Simulation summary

We ran GGA-PBEsol on cubic Ag3Ni (Pm-3m) and found that its volume is 15.1 A^3/atom.

We ran PET-OMat-S (machine-learned potential) on hexagonal ReMoO6 (P6/mmm) and found that its lowest zone-center optical phonon frequency (negative if imaginary) is -136.7 1/cm.

When fluorite-type LuH2 (Fm-3m) is calculated with GGA-PBEsol, the K_0 is 98 GPa.

We ran GGA-PBE on Pb4Sn3S5Se2 (R3m) and found that its volume is 27.0 A^3/atom.

When tetragonal BaSrHf2O6 (P4/mmm) is calculated with r²SCAN (remark: doubtful: it includes the strain energy of another functional's geometry), the E_form is -3.72 eV atom⁻¹.

When hexagonal diamond elemental silicon (uniaxial [1-100] strain of +1%) is calculated with GGA-PBEsol, the average strain perpendicular to the loading direction is -0.195 %.

We ran r2SCAN+rVV10 on rhombohedral GaBAsSb (R3m) (in the unit cell of InBAsSb) and found that its ⟨d_NN⟩ is 2.243 Å and its mean distance between the Ga site and its first-shell neighbors is 2.599 Å.

When rock salt strontium monotelluride (-1.6% (001) biaxial strain) is calculated with GGA-PBE (remark: doubtful), the conduction-band effective mass is 0.31 mₑ.